First-principles data

| Compound | Case | Theory | Remark | log10 of the reaction rate per bond in s⁻¹ at 400 °C, in equilibrium with the gas at 1 bar | log10 of the reaction rate per bond in s⁻¹ at 900 °C, in equilibrium with the gas at 1 bar |
|---|---|---|---|---|---|
| amorphous SiO2 of low density | reaction Si-O + NH3 → Si-NH2 + H-O of one molecule with one Si-O bond, at one 1.63 Å bond picked as typical, with the attacked Si bonded to 4 O, and the leaving O to 2 Si at an angle of 127° to the bond | transition-state theory on r2SCAN+rVV10 | not checked against measurements; the glass is a bond-switching model; other bonds change too; no tunnelling or back reaction | -9.7 | -3.3 |